{"compound": "the transition state of the gas-phase silylation SiH2I2 + Si2H6 → SiH3SiH2I + SiH3I", "system": "singlet path", "method": "ωB97X-D3(BJ)", "imaginary-mode wavenumber (magnitude) [cm⁻¹]": 246, "bond length d_Si–Si of the additional intermolecular bond between the reactants [Å]": 2.71, "Mayer bond order (MBO) of the additional Si···Si interaction between the reactants": 0.35, "total Hirshfeld charge of the reactant 1 fragment [e]": -0.19}
{"compound": "alpha-Al2O3", "space_group": "R-3c", "system": "fluorine-on-oxygen substitution (F_{O}), q = +1, point group C2", "method": "PBEsol at r²SCAN's lattice", "average F–Al bond length over 2 bonds to the defect F [Å]": 1.939}
{"compound": "bare Ru(0001) surface", "system": "reaction [CH3O3S]* + Ru(EtCp)2 → EtCp* + [CH3O3S]Ru(EtCp)* (Ru(EtCp)2 = bis(ethylcyclopentadienyl)ruthenium) at a full inhibitor layer of methanesulfonic acid (bound by MeSO3H → CH3SO3* + ½ H2; 5.7 per nm²), 1.57 nm² surface unit cell, gas-phase pressure of 10 Pa", "method": "transition-state theory on optB88-vdW//r²SCAN+rVV10", "remark": "not checked against measurements; a surface atom is drawn up, over an unknown barrier; an inhibitor lifts off the surface, over an unknown barrier; from a constrained structure, not a true saddle; includes a rearrangement of the surface; its electronic state is in doubt; the final products' energy is unknown; with estimated vibrations", "log10 of the net turnover frequency in s⁻¹ at 150 °C, neglecting competing reactions": -72.4, "log10 of the net turnover frequency in s⁻¹ at 250 °C, neglecting competing reactions": -58.9, "log10 of the net turnover frequency in s⁻¹ at 350 °C, neglecting competing reactions": -49.6}
{"compound": "amorphous InGaZnO_x (In/Ga/Zn molar ratio 10/1/1)", "system": "O atom (neighbours Ga at 1.88 Å (which has 4 O), In at 2.09 Å (5 O), In at 2.18 Å (5 O), In at 2.58 Å (6 O); 2.48 Å from the defect) at an O vacancy (charge +2; the missing O was bonded to 3 In; nearest metals In at 2.3 Å, In at 2.3 Å, In at 2.5 Å, In at 3.1 Å and In at 3.2 Å)", "method": "r2SCAN", "remark": "not checked against measurements; a learned potential made the glass; without the cell's charged background, about 0.2 eV higher per unit of positive charge; with the core hole its sign may differ", "initial-state ΔBE(O 1s) vs. the O mean in the defect-free film [eV]": 0.56, "initial-state contribution to the O 1s binding energy shift, referenced to the same atom with no defect present [eV]": 0.38}
{"compound": "RuCpEt(CO)2 adsorbed on bare Mo(110)", "system": "not dissociated, surface concentration 0.89E14 cm-2", "method": "r²SCAN+rVV10", "closest bonding distance of adsorbate Ru to surface Mo [Å]": 2.73, "closest bonding distance of adsorbate C to surface Mo [Å]": 2.04, "closest bonding distance of adsorbate O to surface Mo [Å]": 2.18, "closest bonding distance of adsorbate H to surface Mo [Å]": 1.93, "largest Δd(Ru-C) on adsorption [Å]": 0.290, "largest Δd(C-O) on adsorption [Å]": 0.189}
{"compound": "the gas-phase silylation Rh(CH2CHCH2)3 + SiH2Cl2 → Rh(CH2CHCH2)2(SiHCl2) + CH3CHCH2", "method": "transition-state theory with Eckart tunneling on r²SCAN-D4//ωB97X-D3(BJ)", "remark": "not checked against measurements", "log10(k∞/cm³ molecule⁻¹ s⁻¹) at 100 °C": -19.1, "log10(k∞/cm³ molecule⁻¹ s⁻¹) at 200 °C": -18.3, "log10(k∞/cm³ molecule⁻¹ s⁻¹) at 300 °C": -17.8, "log10(k∞/cm³ molecule⁻¹ s⁻¹) at 400 °C": -17.3}
{"compound": "second intermediate that forms as the OH⁻ ion splits the Si–N bond of an aqueous SiF3-NHSi(OH)3 cluster used to model Si3N4", "system": "3 further explicit waters, etchant at 1 mol/L, associative path; at this point: adduct", "method": "B3LYP-D4/C-PCM", "interatomic distance r(Si-N) for the bond to the departing group [Å]": 1.786}
{"compound": "hydroxylated monoclinic HfO2(-111), with 2.3 terminal OH and 2.3 bridging OH per nm²", "system": "reaction O-H* + ZnEt2 → O-ZnEt* + C2H6 (first ligand exchange), 1.31 nm² cell", "method": "r²SCAN+rVV10", "d(Zn-O) of the new bond, product [Å]": 1.88}
{"compound": "initially bare Si0.5Ge0.5(100), with buckled dimers (p(2×2)), after adsorbing 16.3 F per nm²", "system": "periodic surface cell, 1.23 nm² in area", "method": "r²SCAN+rVV10", "remark": "a rebuilt layer, which a real surface needn't reach; one random arrangement of the alloy", "mean Bader charge before modification of surface Si bonded to 2 F of the added atoms [e]": 0.12, "mean QTAIM (Bader) atomic charge of surface Si in the modified surface, 2 added F attached [e]": 1.80, "avg. length of intact Si–Ge/Si–Si back bonds, before modification, surface Si binding 2 added F [Å]": 2.396, "mean bond length of the unbroken Si–Ge and Si–Si backbonds after surface modification (surface Si bound to 2 of the added F atoms) [Å]": 2.366}
{"compound": "the reaction CH3CC* → CH2CC* + H* on Al/Ni-terminated NiAl(110)", "method": "rev-vdW-DF2", "remark": "not checked against measurements", "surface reaction energy ΔE, each adsorbate in its own cell [eV]": 0.53}
{"compound": "gas-phase reaction C6H5NH2 + Si(OCH3)(OSiH3)3 → CH3OH + Si(OSiH3)3(NHC6H5)", "system": "second reactant: a molecular model of a methoxy group; surface modeled: silica", "method": "transition-state theory with Eckart tunneling on ωB97M-V//ωB97X-D3(BJ)", "remark": "not checked against measurements", "log10 of the per-collision reaction probability at 100 °C in the high-pressure limit": -26.5, "log10 of the per-collision reaction probability at 200 °C in the high-pressure limit": -22.8, "log10 of the per-collision reaction probability at 300 °C in the high-pressure limit": -20.3, "log10 of the per-collision reaction probability at 400 °C in the high-pressure limit": -18.6}
{"compound": "amorphous InGaZnO_x (In/Ga/Zn molar ratio 2/2/1)", "system": "In atom (bonded to 5 O; 3.20 Å from the defect) at interstitial H (charge +1; as a hydroxyl; nearest metals Ga at 2.3 Å, Ga at 2.4 Å, Ga at 2.6 Å, Zn at 2.7 Å and In at 2.7 Å)", "method": "HSE06 on r²SCAN geometries", "remark": "such values missed their lab check, which had only other elements; a learned potential made the glass", "¹¹⁵In quadrupolar coupling constant C_Q [MHz]": 144}
{"compound": "bixbyite In2O3", "system": "chromium-on-indium substitution (Cr_{In}), energetically preferred configuration in each charge state", "method": "r2SCAN", "remark": "not checked against measurements", "relaxation volume in charge state +1 with the Fermi level at the valence band maximum [Å³]": -9.9, "defect relaxation volume in charge state +1 at EF = E_CBM [Å³]": -4.5}
{"compound": "the reaction SiH(CH3)3* → Si(CH3)3* + H* on Ir(111) precovered with 11.6 F per nm²", "system": "1.03 nm² cell", "method": "rev-vdW-DF2", "remark": "this method missed its lab check on clean surfaces' barriers; the clean surface's value is doubtful; it binds differently on the clean surface", "transition-state destabilization relative to the clean surface, both energies referenced to the gas (positive = less stable) [eV]": -1.87}
{"compound": "one Ta atom on free-standing pristine monolayer 1T-HfS2", "method": "r²SCAN+rVV10", "remark": "this method missed its lab check; may not be converged", "E_bind at the most favourable binding site, free-atom reference, positive when bound [eV]": 5.16, "transition-state energy relative to the isolated atom, for passage through the sheet [eV]": -2.38, "formation energy at the most stable site, referenced to bulk Ta [eV]": 3.14, "formation energy of the pass-through transition state, referenced to bulk Ta [eV]": 5.93}
{"compound": "near-interfacial interstitial H in a stack of nitrided SiO2 on the polar faces of 4H-SiC", "system": "depth 3.5 Å in a-SiO2 from interface 1, Si-face 4H-SiC(0001)/nitrided SiO2, binds to 1 C in charge state +1 and to 1 Si in charge state -1", "method": "r2SCAN", "remark": "one site in one model; one charge is only metastable; its depth differs with its charge; the same calculation in HSE06 missed its lab check", "trap energy ET − EV for the +1/0 transition, with EV of 4H-SiC [eV]": 4.05}
{"compound": "clean InP(001)-2×4 with mixed dimers", "system": "reaction Ga(CH3)3(g) → Ga(CH3)2* + CH3* (dissociative adsorption; Ga(CH3)2 goes to the P atom and CH3 to the In atom) at the two atoms of one dimer (bare In and bare P), 2.77 nm² cell", "method": "r²SCAN+rVV10", "remark": "this method missed its lab check on barriers; no saddle was found; the barrier from the intact adsorbed state is unknown", "activation energy from the start of the reaction path [eV]": 0.00}
{"compound": "Ta(110) under 3% of biaxial tension", "method": "RPBE", "workfunction [eV]": 4.53}
{"compound": "methylated amorphous SiO2 (a model of SiOCH), with 2.8 Si-CH3 and 1.4 OH per nm², carrying the product of O-H* + Ru(EtCp)(dmpd) → O-Ru(EtCp)* + Hdmpd", "system": "H2 adsorbed, 1.45 nm² of surface per supercell", "method": "optB88-vdW//r²SCAN+rVV10", "remark": "not checked against measurements; one patch of a glass that a learned potential made; the precursor's own reaction is doubtful; the slab may have a lower form", "molecular ΔE_ads (negative for binding) [eV]": -0.38}
{"compound": "Ru substituting for Si at the Σ11 (113)[1-10] symmetric tilt grain boundary in fluorite CoSi2", "system": "one solute atom per 0.94 nm²", "method": "PBEsol", "remark": "not checked against measurements; the fracture surfaces are metastable", "change in Griffith work of interfacial separation per solute atom (Rice-Wang, negative if embrittling), solute kept at the site where cleavage finds it [eV]": 0.93}
{"compound": "exchange reaction NbBr5(g) + BH3(g) → NbHBr4(g) + BH2Br(g)", "method": "ωB97X-D3(BJ)", "d(Nb-Br) for the reacting bond of reactant 1 [Å]": 2.45, "Mayer bond order in reactant 1 of the Nb–Br bond involved in the reaction": 1.16, "atomic charge of Nb in the first reactant from Hirshfeld population analysis [e]": 0.61, "reacting B-H bond distance in reactant 2 [Å]": 1.20, "B-H Mayer BO (reacting bond, reactant 2)": 0.98, "Hirshfeld charge of the boron atom in the second reactant [e]": 0.18}
{"compound": "atomic Cl adsorbed on bare cubic TaN(100), distorted", "system": "coverage 0.65 per nm²", "method": "RPA@PBEsol//r²SCAN+rVV10", "remark": "not checked against measurements; the thin slab distorts; the surface is metastable, as it has a lower form", "ΔE_ads (negative means binding) [eV]": -3.99}
{"compound": "bond-breaking step that turns adsorbed Ir(CH2CHCH2)2 into adsorbed Ir(CH2CHCH2)(CH2CHCH) plus hydrogen adatom on Al/Ir-terminated IrAl(110)", "method": "rev-vdW-DF2", "C-H separation at the saddle point for the dissociating bond [Å]": 1.41, "ν_imag of the transition state (magnitude, slab frozen) [cm⁻¹]": 445, "Bader charge on the adsorbate in the transition state (net) [e]": -1.02, "E_ZPE(TS) − E_ZPE(IS) [eV]": -0.09}
{"compound": "homogeneous gas-phase protolytic reaction between SiH2Cl2 and HI producing SiH2ClI and HCl", "method": "PBE0-D3(BJ)//ωB97X-D3(BJ)", "remark": "the same calculation in ωB97M-V missed its lab check on activation energies", "298 K activation enthalpy for the singlet channel measured from the separated-reactant asymptote [kJ/mol]": 132.8}